DFT results

formula & symmetry & experiment & method & remark & ΔEf [eV per atom] \\
\hline
orthorhombic vanadium nitride (V2N) & Pnnm & V2N (P-31m): formation enthalpy -264.5 kJ/mol (298 K) & HSE & - & -1.07 \\
TiRu6P4 & P-6m2 & - & GGA-PBEsol & - & -0.68 \\
rhombohedral In2Ga3As4Sb & R3m & - & PET-OMAD-S (machine-learned potential) & - & -0.18 \\
Rb4H2O2BrCl & Pm & - & HSE & - & -1.59 \\
YScSn2 & Amm2 & - & DFT-LDA & - & -0.77 \\
Ti3RePd2 & P4/mmm & - & RPA@r²SCAN & - & -0.53 \\
rhombohedral BaSbH & R3m & - & GGA-PBEsol & - & -0.62 \\
tetragonal copper aluminum selenide (CuAlSe2) & P42/m & - & r²SCAN & - & -0.63 \\
tetragonal Rh-Cu-Al compound Rh5CuAl4 & P4/mmm & - & r²SCAN & - & -0.95 \\
trigonal TaTi3Sb2P2 & P3m1 & - & DFT-LDA & doubtful: it includes the strain energy of another functional's geometry & -0.87 \\
tetragonal Mg-Zr-Pd compound Mg3ZrPd4 & P4/mmm & - & PET-OMat-S (machine-learned potential) & - & -0.71 \\
orthorhombic gallium aluminum antimonide (GaAl2Sb3) & Imm2 & - & r²SCAN & - & -0.25 \\
W2Ti3C5 & P-6m2 & - & HSE & doubtful: it includes the strain energy of another functional's geometry & -0.22 \\
rhombohedral Cu-In-Au-Sn compound CuInAu2Sn2 & R3m & - & GGA-PBEsol & - & -0.11 \\
monoclinic Sc-Pt-Al-Ga compound Sc6Pt4AlGa & C2/m & - & AM05 & doubtful: it includes the strain energy of another functional's geometry & -0.98 \\
Ga2AlP2As & Imm2 & - & GGA-PBEsol & - & -0.42 \\
tetragonal lutetium zirconium niobium oxide (LuZr2NbO8) & I-4 & - & SevenNet-0+D3(BJ) (machine-learned potential) & - & -3.29 \\
CoNiSn4 & P4/mmm & - & SevenNet-0 (machine-learned potential) & - & -0.15 \\
tetragonal Cd-Ag compound CdAg & P4/nmm & CdAg (Pm-3m): formation enthalpy -10.9 kJ/mol (298 K) & GGA-PBEsol & - & -0.04 \\
trigonal B4P2AsSb & P3m1 & - & GGA-PBEsol & - & -0.02 \\
SnPtO4 & I41md & - & WC & doubtful: it includes the strain energy of another functional's geometry & -1.10 \\
monoclinic CdSnPAs & Cc & - & SevenNet-0 (machine-learned potential) & - & -0.13 \\
tetragonal HfGeN2O & I4mm & - & r²SCAN & - & -1.35 \\
rhombohedral potassium lithium fluoride (KLiF2) & R-3m & - & r²SCAN+D4+SOC & - & -2.83 \\